DFT results

PBEsol run on AlMo3 in Pm-3n, substitutional F (F_Mo) in the off-centre configuration (remark: not checked against measurements) finished: formation energy relative to the most stable F site in the extreme Mo-rich limit, where a native defect has zero formation energy = 0.92 eV, formation energy relative to the most stable F site in the extreme Al-rich limit, where a native defect has zero formation energy = 0.00 eV, formation energy relative to the most stable F site, at the midpoint of the chemical potential range = 0.10 eV